We ran HSE06 on the (012) surface of BiGaO3 (Pcca) (ending in 2 O over BiGa, from the bulk band edges) and found that its EA is 3.91 eV.
When a (111)-oriented surface of BiLuO3 (C2/c, no. 15) (terminated by a half-occupied layer of O, with Bi beneath, from the bulk band edges) is calculated with HSE06, the EA is 2.07 eV.
When a (-111)-oriented surface of C12H12Br3N2Sb (P-1, no. 2) (terminated by H (out of CH2), with H, a half-occupied layer of H, a half-occupied layer of H, CH (out of CH2) and C beneath, from the bulk band edges) is calculated with r2SCAN+rVV10, the EA is 2.78 eV.
When the (001) surface of AgCuIn2Te4 (I-4) (ending in half a plane of Te over CuIn, from the bulk band edges) is calculated with HSE06, the EA is 3.84 eV.
When a (10-14)-oriented surface of CdNa4P2 (R-3m, no. 166) (terminated by Na (out of NaP), with P (out of NaP) and Na beneath, from the bulk band edges) is calculated with HSE06, the EA is 1.96 eV.
When a (010)-oriented surface of double perovskite IrZnLa2O6 (terminated by 2 O, with La beneath, from the bulk band edges) is calculated with HSE06, the EA is 4.11 eV.
We ran HSE06 on a (152)-oriented surface of Zn5Te4S (Imm2, no. 44) (Zn-terminated, with Zn3Te4S beneath, from the bulk band edges) and found that its EA is 3.56 eV.
We ran HSE06 on a (110)-oriented surface of In2Ag2Te3S (C2, no. 5) (S-terminated, with In beneath, from the bulk band edges) and found that its EA is 4.75 eV.
We ran HSE06 on a (110)-oriented surface of Zn4RhSc (F-43m, no. 216) (terminated by a half-occupied layer of Zn, with ScRhZn2 beneath, from the bulk band edges) and found that its EA is 3.26 eV.
We ran r2SCAN on a (100)-oriented surface of double perovskite CuSr2TeO6 (terminated by 2 O, with Sr2CuTeO2 beneath, from the bulk band edges) and found that its EA is 4.73 eV.
We ran HSE06 on a (20-1)-oriented surface of Y3LaO6 (C2, no. 5) (LaO2-terminated, with Y2O beneath, from the bulk band edges) and found that its EA is 0.37 eV.
When the (132) surface of Ga2AlN3 (Imm2) (ending in Ga2AlN3 over Ga2AlN3, from the bulk band edges) is calculated with r2SCAN, the EA is 3.21 eV.
When a (11-1)-oriented surface of CaNbP2O8 (C2/m, no. 12) (terminated by a half-occupied layer of CaO2, with O beneath, from the bulk band edges) is calculated with HSE06, the EA is 3.98 eV.
When a (111)-oriented surface of γ-Ge3N4 (Fd-3m, no. 227) (terminated by a half-occupied layer of Ge, with Ge and 4 N beneath, from the bulk band edges) is calculated with HSE06, the EA is 3.05 eV.
When the (111) surface of LuWO4Cl (P-1) (ending in LuO over OCl, from the bulk band edges) is calculated with r2SCAN, the EA is 3.18 eV.
We ran r2SCAN+rVV10 on a (010)-oriented surface of YPSe3S (P-1, no. 2) (terminated by a half-occupied layer of S, with Y beneath, from the bulk band edges) and found that its EA is 4.63 eV.